{"formula": "tetragonal BaPbAs", "sg": "P4/nmm, no. 129", "xc": "r2SCAN", "energy of formation [eV per atom]": -0.90}
{"formula": "tetragonal potassium hexafluoroaluminate (K3AlF6)", "sg": "I4/m, no. 87", "xc": "r2SCAN0", "theoretical least direct gap [eV]": 10.28, "density [g/cm³]": 2.83, "energy above competing phases [meV/atom]": 5}
{"formula": "cubic magnesium silicide (Mg2Si)", "sg": "Fm-3m, no. 225", "xc": "PBE", "density [g/cm³]": 1.98, "energy above competing phases [meV/atom]": -50, "cohesive energy [eV/atom]": 2.68, "observed": "density 1.94 g/cm³ (cubic, 298 K)"}
{"formula": "MgMnSe2", "sg": "Pnnm", "xc": "r2SCAN", "net moment [μB per atom]": 0.00}
{"formula": "tetragonal CaBe2N2", "sg": "I4/mcm, no. 140", "xc": "HSEsol", "theoretical band gap [eV]": 3.66}
{"formula": "cubic ScNbF6", "sg": "Fm-3m, no. 225", "xc": "r2SCAN", "energy of formation [eV per atom]": -3.60}
{"formula": "CsNaCdTe2", "sg": "I-4m2", "xc": "HSEsol", "net moment [μB per atom]": 0.00}
{"formula": "cubic ReCoBe4", "sg": "F-43m, no. 216", "xc": "PBE", "energy of formation [eV per atom]": -0.19}
{"formula": "monoclinic KHgBO3", "sg": "C2/c, no. 15", "xc": "PBEsol", "volume [Å³ per atom]": 16.6}
{"formula": "rhombohedral NaInS2", "sg": "R-3m, no. 166", "xc": "r2SCANh", "energy of formation [eV per atom]": -1.13}
{"formula": "rhombohedral CuFeF6", "sg": "R32, no. 155", "xc": "PBE", "net moment [μB per atom]": 0.00}
{"formula": "hexagonal Sr5As3H", "sg": "P6_3/mcm, no. 193", "xc": "r2SCAN+rVV10", "energy of formation [eV per atom]": -1.28}